Simulation summary

Hf2Ti2AuZn (space group No. 8)
functional: PET-OMat-S (machine-learned potential)
bulk modulus B0: 114 GPa